First-principles data

SnSe2, isolated sheet, under an in-plane biaxial strain of +0.5% by SevenNet-0 (machine-learned potential) -> E(ε) − E(0) 0.364 meV per atom, mean normal membrane stress (tension positive) 0.266 N/m
KLiO (space group P6_3/mmc, No. 194) by HSE06@PBE -> theoretical band gap 4.13 eV
Pb2BiNbO6 (space group P4/mmm, No. 123) by PBE+rVV10L+U -> density of states N(E) averaged over approximately E_F ± 0.2 eV 0.209 states/eV per atom
GePbCSn (space group R3m, No. 160) by LDA -> density of states N(E) averaged over approximately E_F ± 0.2 eV 0.212 states/eV per atom, mean magnitude of the group velocity on the Fermi surface 5.000 10⁵ m/s, arithmetic mean of the Voigt and Reuss shear moduli 37.57 GPa, polycrystalline Young's modulus (Hill) 95.71 GPa, C11 121.2 GPa, C12 50.65 GPa
MoCSi (space group I4mm), +3% biaxial strain in the (001) plane, other dimensions held by r2SCAN -> theoretical band gap 0.00 eV
CdGeO3 (space group R-3c, No. 167) by PBEsol -> bulk modulus 198 GPa
ordered In0.25Ga0.75P0.75Sb0.25 (space group Pmm2, No. 25) by PBE -> average volume per atom 24.1 Å3/atom
ordered Hf0.5Ti0.5S1.75Se0.25 (space group Cm, No. 8) by PET-MAD-S 1.6 (machine-learned potential) -> lowest q = 0 optical phonon frequency ν_opt (minus sign if imaginary) 63.00 cm^-1
GePb3C6 (space group R3m, No. 160) by rev-vdW-DF2 -> mass per unit volume 8.659 g/cc, avg. NN distance r_NN 1.914 angstrom, length of lattice vector a 3.049 angstrom, c 54.74 angstrom, mean distance between the Pb site and its first-shell neighbors 2.502 angstrom
ordered Hf0.25Ti0.75Si (space group Pm, No. 6) by PBE -> shortest bond length from Si to its first coordination sphere 2.412 angstrom, longest Si–neighbour distance in the first coordination sphere 2.857 angstrom
Cd7S6Se (space group R3m, No. 160) by PBE -> formation energy -0.63 eV per atom
Hf3Nb3C2N4 (space group C2/m, No. 12), C2/m configuration, 33% heteroatomic pairs by PBEsol -> average volume per atom 11.1 Å3/atom